Computed values

r²SCAN+rVV10 predicts that YCuTe$_{2}$ (space group P3m1) has a number of electrons in occupied 4d states per Y atom of 2.0, a number of electrons in occupied 3d states per Cu atom of 9.8, an occupied Cu 3d band center relative to the valence band maximum of -2.70 eV, a number of electrons in occupied 5s states per Te atom of 1.7, an occupied Te 5s band center relative to the valence band maximum of -11.44 eV and a number of electrons in occupied 5p states per Te atom of 4.7.
r2SCAN gives BaMg4Zn2 (space group Cmmm) an electronic density of states at the Fermi level N(E$_{F}$) of 0.58 per eV per atom.
r2SCAN predicts that Pd$_{12}$GaSb$_{3}$ (space group P4/mmm) has a formation enthalpy of -0.40 eV atom⁻¹.
r²SCAN+U+rVV10 gives Cs$_{6}$Fe$_{2}$O$_{5}$ (space group C2/m) a stiffness matrix element C$_{11}$ of 57.0 GPa, a stiffness matrix element C$_{12}$ of 26.8 GPa, a stiffness matrix element C$_{13}$ of 24.8 GPa, a stiffness matrix element C$_{22}$ of 56.7 GPa, a stiffness matrix element C$_{23}$ of 21.9 GPa and a stiffness matrix element C$_{33}$ of 52.1 GPa.
r2SCAN predicts that Tb$_{4}$Ir$_{7}$Ge$_{6}$ (space group Im$\bar{3}$m) has an optical reflectivity R at 450 nm of 50 %, an optical reflectivity R at 550 nm of 54 %, an optical reflectivity R at 633 nm of 49 % and an optical reflectivity R at 650 nm of 48 %.
r2SCAN gives CuVTe$_{2}$ (space group P2$_{1}$/m) a magnetic polarization J of 0.25 T and a spin polarization at the Fermi level of 81 %.
r²SCAN+rVV10 predicts that Ga$_{4}$Sb$_{3}$As (space group P$\bar{4}$3m) has a number of electrons in occupied 4s states per Ga atom of 1.1, an occupied Ga 4s band center relative to the valence band maximum of -7.05 eV, a number of electrons in occupied 4p states per Ga atom of 2.0, a number of electrons in occupied 5s states per Sb atom of 1.4, an occupied Sb 5s band center relative to the valence band maximum of -9.65 eV and a number of electrons in occupied 5p states per Sb atom of 3.4.
r2SCAN gives BaLaPd$_{2}$Ga$_{2}$ (space group P$\bar{3}$m1) an electronic density of states at the Fermi level N(E$_{F}$) of 0.64 per eV per atom.